Computed values

| formula | symmetry | functional | result |
|---|---|---|---|
| CsLiHgF$_{4}$ | P2$_{1}$/m, no. 11 | r2SCAN meta-GGA | zz component of the Cs electric-field-gradient tensor in its principal axis system 7.23 ×10²¹ V/m²; Cs-site field-gradient asymmetry parameter 0.87; modulus of the cesium nuclear quadrupole coupling e²Qq/h 0.600 MHz; highest nuclear quadrupole resonance frequency of cesium 0.118 MHz; zz component of the Li electric-field-gradient tensor in its principal axis system -0.069 ×10²¹ V/m²; Li-site field-gradient asymmetry parameter 0.15 |
| Sc$_{3}$Ni$_{8}$In | R3m, no. 160 | r2SCAN meta-GGA | zz component of the In electric-field-gradient tensor in its principal axis system 1.33 ×10²¹ V/m²; In-site field-gradient asymmetry parameter 0.00; modulus of the indium nuclear quadrupole coupling e²Qq/h 24.8 MHz; highest nuclear quadrupole resonance frequency of indium 4.13 MHz |
| BaLaAgSi$_{3}$ | Fmmm, no. 69 | r2SCAN meta-GGA | zz component of the Ba electric-field-gradient tensor in its principal axis system 5.95 ×10²¹ V/m²; Ba-site field-gradient asymmetry parameter 0.20; modulus of the barium nuclear quadrupole coupling e²Qq/h 33.9 MHz; highest nuclear quadrupole resonance frequency of barium 17.1 MHz; zz component of the La electric-field-gradient tensor in its principal axis system 1.43 ×10²¹ V/m²; La-site field-gradient asymmetry parameter 0.14 |
| La$_{2}$Pd$_{3}$Sn$_{5}$ | Ibam, no. 72 | r2SCAN meta-GGA | zz component of the La electric-field-gradient tensor in its principal axis system -2.72 ×10²¹ V/m²; La-site field-gradient asymmetry parameter 0.37; modulus of the lanthanum nuclear quadrupole coupling e²Qq/h 13.5 MHz; highest nuclear quadrupole resonance frequency of lanthanum 2.86 MHz |
| CdGaAlTeS$_{3}$ | P1, no. 1 | r2SCAN+rVV10 | zz component of the Cd electric-field-gradient tensor in its principal axis system -4.04 ×10²¹ V/m²; Cd-site field-gradient asymmetry parameter 0.98; zz component of the Ga electric-field-gradient tensor in its principal axis system 0.90 ×10²¹ V/m²; Ga-site field-gradient asymmetry parameter 0.80; modulus of the gallium nuclear quadrupole coupling e²Qq/h 3.71 MHz; highest nuclear quadrupole resonance frequency of gallium 2.04 MHz |
| PdPtCuAu | P4mm, no. 99 | r2SCAN meta-GGA | zz component of the Pd electric-field-gradient tensor in its principal axis system -1.16 ×10²¹ V/m²; Pd-site field-gradient asymmetry parameter 0.00; modulus of the palladium nuclear quadrupole coupling e²Qq/h 18.6 MHz; highest nuclear quadrupole resonance frequency of palladium 5.57 MHz; zz component of the Cu electric-field-gradient tensor in its principal axis system -0.37 ×10²¹ V/m²; Cu-site field-gradient asymmetry parameter 0.00 |
| NiAs-type CoS | P63/mmc | r2SCAN meta-GGA | zz component of the Co electric-field-gradient tensor in its principal axis system -1.90 ×10²¹ V/m²; Co-site field-gradient asymmetry parameter 0.80; modulus of the cobalt nuclear quadrupole coupling e²Qq/h 19.3 MHz; highest nuclear quadrupole resonance frequency of cobalt 3.85 MHz; zz component of the S electric-field-gradient tensor in its principal axis system -2.10 ×10²¹ V/m²; S-site field-gradient asymmetry parameter 0.69 |
| Zr$_{2}$Ni$_{6}$Ge | P$\bar{3}$m1, no. 164 | r2SCAN meta-GGA | zz component of the Zr electric-field-gradient tensor in its principal axis system -0.46 ×10²¹ V/m²; Zr-site field-gradient asymmetry parameter 0.00; modulus of the zirconium nuclear quadrupole coupling e²Qq/h 1.95 MHz; highest nuclear quadrupole resonance frequency of zirconium 0.585 MHz; zz component of the Ni electric-field-gradient tensor in its principal axis system -2.52 ×10²¹ V/m²; Ni-site field-gradient asymmetry parameter 0.75 |
| La$_{3}$CSb | Cmcm, no. 63 | r2SCAN+rVV10 | zz component of the C electric-field-gradient tensor in its principal axis system -0.29 ×10²¹ V/m²; C-site field-gradient asymmetry parameter 0.25; zz component of the Sb electric-field-gradient tensor in its principal axis system -5.89 ×10²¹ V/m²; Sb-site field-gradient asymmetry parameter 0.97; modulus of the antimony nuclear quadrupole coupling e²Qq/h 77.4 MHz; highest nuclear quadrupole resonance frequency of antimony 20.6 MHz |
| Sc$_{4}$SeS$_{2}$ | R$\bar{3}$m, no. 166 | r2SCAN meta-GGA | zz component of the Se electric-field-gradient tensor in its principal axis system 3.98 ×10²¹ V/m²; Se-site field-gradient asymmetry parameter 0.00; zz component of the S electric-field-gradient tensor in its principal axis system -0.11 ×10²¹ V/m²; S-site field-gradient asymmetry parameter 0.00; modulus of the sulfur nuclear quadrupole coupling e²Qq/h 0.185 MHz; highest nuclear quadrupole resonance frequency of sulfur 0.093 MHz |
| CeYS$_{2}$F$_{2}$ | P4mm, no. 99 | r2SCAN meta-GGA | zz component of the Y electric-field-gradient tensor in its principal axis system 2.20 ×10²¹ V/m²; Y-site field-gradient asymmetry parameter 0.16; zz component of the F electric-field-gradient tensor in its principal axis system -2.12 ×10²¹ V/m²; F-site field-gradient asymmetry parameter 0.22 |
| Zr$_{2}$Pd$_{9}$Ge | P4/mmm, no. 123 | r2SCAN meta-GGA | zz component of the Zr electric-field-gradient tensor in its principal axis system 0.39 ×10²¹ V/m²; Zr-site field-gradient asymmetry parameter 0.00; modulus of the zirconium nuclear quadrupole coupling e²Qq/h 1.67 MHz; highest nuclear quadrupole resonance frequency of zirconium 0.501 MHz; zz component of the Ge electric-field-gradient tensor in its principal axis system 0.57 ×10²¹ V/m²; Ge-site field-gradient asymmetry parameter 0.00 |
| BaRh(BO$_{3}$)$_{2}$ | R$\bar{3}$, no. 148 | r2SCAN meta-GGA | zz component of the B electric-field-gradient tensor in its principal axis system 2.71 ×10²¹ V/m²; B-site field-gradient asymmetry parameter 0.14; modulus of the boron nuclear quadrupole coupling e²Qq/h 2.66 MHz; highest nuclear quadrupole resonance frequency of boron 1.33 MHz; zz component of the O electric-field-gradient tensor in its principal axis system 9.38 ×10²¹ V/m²; O-site field-gradient asymmetry parameter 0.79 |
| C6H9NO5S | P21 | r2SCAN+rVV10 | zz component of the N electric-field-gradient tensor in its principal axis system 2.57 ×10²¹ V/m²; N-site field-gradient asymmetry parameter 0.17; modulus of the nitrogen nuclear quadrupole coupling e²Qq/h 1.27 MHz; highest nuclear quadrupole resonance frequency of nitrogen 1.00 MHz; zz component of the S electric-field-gradient tensor in its principal axis system 5.48 ×10²¹ V/m²; S-site field-gradient asymmetry parameter 0.28 |
| LuTa$_{3}$O$_{9}$ | Pnma, no. 62 | r2SCAN meta-GGA | zz component of the Lu electric-field-gradient tensor in its principal axis system 14.3 ×10²¹ V/m²; Lu-site field-gradient asymmetry parameter 0.63; modulus of the lutetium nuclear quadrupole coupling e²Qq/h 1206 MHz; highest nuclear quadrupole resonance frequency of lutetium 247 MHz |
| C$_{14}$H$_{17}$N$_{5}$OS$_{2}$Zn | P$\bar{1}$, no. 2 | r2SCAN+rVV10 | zz component of the Zn electric-field-gradient tensor in its principal axis system 3.25 ×10²¹ V/m²; Zn-site field-gradient asymmetry parameter 0.93; modulus of the zinc nuclear quadrupole coupling e²Qq/h 9.58 MHz; highest nuclear quadrupole resonance frequency of zinc 2.56 MHz; zz component of the O electric-field-gradient tensor in its principal axis system -19.1 ×10²¹ V/m²; O-site field-gradient asymmetry parameter 0.84 |
| Zr$_{2}$MoIr | P4/mmm, no. 123 | r2SCAN meta-GGA | zz component of the Zr electric-field-gradient tensor in its principal axis system 1.75 ×10²¹ V/m²; Zr-site field-gradient asymmetry parameter 0.67; modulus of the zirconium nuclear quadrupole coupling e²Qq/h 7.46 MHz; highest nuclear quadrupole resonance frequency of zirconium 2.09 MHz; zz component of the Mo electric-field-gradient tensor in its principal axis system -5.35 ×10²¹ V/m²; Mo-site field-gradient asymmetry parameter 0.00 |
| L12 Mg$_{3}$In | Pm$\bar{3}$m, no. 221 | r2SCAN meta-GGA | zz component of the Mg electric-field-gradient tensor in its principal axis system -0.15 ×10²¹ V/m²; Mg-site field-gradient asymmetry parameter 0.00; modulus of the magnesium nuclear quadrupole coupling e²Qq/h 0.729 MHz; highest nuclear quadrupole resonance frequency of magnesium 0.219 MHz; zz component of the In electric-field-gradient tensor in its principal axis system 0.00 ×10²¹ V/m² |
| RhK₂Cl₂F₄ | I4/mmm, No. 139 | r2SCAN meta-GGA | zz component of the Cl electric-field-gradient tensor in its principal axis system 20.8 ×10²¹ V/m²; Cl-site field-gradient asymmetry parameter 0.00; modulus of the chlorine nuclear quadrupole coupling e²Qq/h 41.1 MHz; highest nuclear quadrupole resonance frequency of chlorine 20.5 MHz; zz component of the F electric-field-gradient tensor in its principal axis system 15.6 ×10²¹ V/m²; F-site field-gradient asymmetry parameter 0.55 |
| TlCeCuSe$_{3}$ | Cmcm, no. 63 | r2SCAN+rVV10 | zz component of the Tl electric-field-gradient tensor in its principal axis system 3.42 ×10²¹ V/m²; Tl-site field-gradient asymmetry parameter 0.25; zz component of the Cu electric-field-gradient tensor in its principal axis system -0.31 ×10²¹ V/m²; Cu-site field-gradient asymmetry parameter 0.79; modulus of the copper nuclear quadrupole coupling e²Qq/h 1.65 MHz; highest nuclear quadrupole resonance frequency of copper 0.909 MHz |
| K$_{4}$Pu$_{3}$HfS$_{8}$ | R$\bar{3}$m, no. 166 | r2SCAN+rVV10 | zz component of the Hf electric-field-gradient tensor in its principal axis system -0.24 ×10²¹ V/m²; Hf-site field-gradient asymmetry parameter 0.00; modulus of the hafnium nuclear quadrupole coupling e²Qq/h 19.2 MHz; highest nuclear quadrupole resonance frequency of hafnium 4.10 MHz |
| ReBrCl$_{3}$ | C2/m, no. 12 | r2SCAN+rVV10 | zz component of the Re electric-field-gradient tensor in its principal axis system -36.1 ×10²¹ V/m²; Re-site field-gradient asymmetry parameter 0.17; modulus of the rhenium nuclear quadrupole coupling e²Qq/h 1693 MHz; highest nuclear quadrupole resonance frequency of rhenium 505 MHz; zz component of the Br electric-field-gradient tensor in its principal axis system -46.2 ×10²¹ V/m²; Br-site field-gradient asymmetry parameter 0.33 |
| AgC$_{2}$N$_{2}$H$_{4}$S | P$\bar{1}$, no. 2 | r2SCAN+rVV10 | zz component of the Ag electric-field-gradient tensor in its principal axis system -17.3 ×10²¹ V/m²; Ag-site field-gradient asymmetry parameter 0.19; zz component of the S electric-field-gradient tensor in its principal axis system 20.2 ×10²¹ V/m²; S-site field-gradient asymmetry parameter 0.07; modulus of the sulfur nuclear quadrupole coupling e²Qq/h 33.8 MHz; highest nuclear quadrupole resonance frequency of sulfur 16.9 MHz |
| FrBa$_{2}$Cr$_{2}$F$_{11}$ | I4/mmm, no. 139 | r2SCAN+U | zz component of the Fr electric-field-gradient tensor in its principal axis system -13.4 ×10²¹ V/m²; Fr-site field-gradient asymmetry parameter 0.00; zz component of the Ba electric-field-gradient tensor in its principal axis system -0.74 ×10²¹ V/m²; Ba-site field-gradient asymmetry parameter 0.00; modulus of the barium nuclear quadrupole coupling e²Qq/h 4.24 MHz; highest nuclear quadrupole resonance frequency of barium 2.12 MHz |
| LaAgGa$_{2}$Al$_{4}$ | P4/mmm, no. 123 | r2SCAN meta-GGA | zz component of the La electric-field-gradient tensor in its principal axis system 4.55 ×10²¹ V/m²; La-site field-gradient asymmetry parameter 0.00; modulus of the lanthanum nuclear quadrupole coupling e²Qq/h 22.7 MHz; highest nuclear quadrupole resonance frequency of lanthanum 4.86 MHz; zz component of the Ag electric-field-gradient tensor in its principal axis system 3.25 ×10²¹ V/m²; Ag-site field-gradient asymmetry parameter 0.00 |
| Y$_{2}$CoC | Immm, no. 71 | r2SCAN+rVV10 | zz component of the Y electric-field-gradient tensor in its principal axis system 5.82 ×10²¹ V/m²; Y-site field-gradient asymmetry parameter 0.55; zz component of the Co electric-field-gradient tensor in its principal axis system -14.6 ×10²¹ V/m²; Co-site field-gradient asymmetry parameter 0.28; modulus of the cobalt nuclear quadrupole coupling e²Qq/h 149 MHz; highest nuclear quadrupole resonance frequency of cobalt 31.6 MHz |
| Li$_{2}$PoO$_{3}$ | Cmme, no. 67 | r2SCAN+rVV10 | zz component of the Li electric-field-gradient tensor in its principal axis system -0.035 ×10²¹ V/m²; Li-site field-gradient asymmetry parameter 0.11; modulus of the lithium nuclear quadrupole coupling e²Qq/h 0.034 MHz; highest nuclear quadrupole resonance frequency of lithium 0.017 MHz; zz component of the Po electric-field-gradient tensor in its principal axis system -80.1 ×10²¹ V/m²; Po-site field-gradient asymmetry parameter 0.76 |
| LaInGa | Imma, no. 74 | r2SCAN meta-GGA | zz component of the La electric-field-gradient tensor in its principal axis system 3.17 ×10²¹ V/m²; La-site field-gradient asymmetry parameter 0.02; modulus of the lanthanum nuclear quadrupole coupling e²Qq/h 15.8 MHz; highest nuclear quadrupole resonance frequency of lanthanum 3.38 MHz; zz component of the In electric-field-gradient tensor in its principal axis system 1.11 ×10²¹ V/m²; In-site field-gradient asymmetry parameter 0.61 |
| Rh$_{2}$PtGe$_{4}$ | C2/m, no. 12 | r2SCAN meta-GGA | zz component of the Rh electric-field-gradient tensor in its principal axis system 6.16 ×10²¹ V/m²; Rh-site field-gradient asymmetry parameter 0.84 |
| NiPt3Cu2 | P4/mmm | r2SCAN meta-GGA | zz component of the Ni electric-field-gradient tensor in its principal axis system 2.68 ×10²¹ V/m²; Ni-site field-gradient asymmetry parameter 0.00; modulus of the nickel nuclear quadrupole coupling e²Qq/h 10.5 MHz; highest nuclear quadrupole resonance frequency of nickel 5.24 MHz; zz component of the Cu electric-field-gradient tensor in its principal axis system -0.53 ×10²¹ V/m²; Cu-site field-gradient asymmetry parameter 0.00 |
| Ca2Pd3Sn2 | C2/m | r2SCAN meta-GGA | zz component of the Ca electric-field-gradient tensor in its principal axis system 1.08 ×10²¹ V/m²; Ca-site field-gradient asymmetry parameter 0.49; modulus of the calcium nuclear quadrupole coupling e²Qq/h 1.07 MHz; highest nuclear quadrupole resonance frequency of calcium 0.223 MHz; zz component of the Sn electric-field-gradient tensor in its principal axis system -7.88 ×10²¹ V/m²; Sn-site field-gradient asymmetry parameter 0.70 |
| Sc5CrRu6 | Immm | r2SCAN meta-GGA | zz component of the Cr electric-field-gradient tensor in its principal axis system 1.12 ×10²¹ V/m²; Cr-site field-gradient asymmetry parameter 0.21; modulus of the chromium nuclear quadrupole coupling e²Qq/h 4.05 MHz; highest nuclear quadrupole resonance frequency of chromium 2.04 MHz |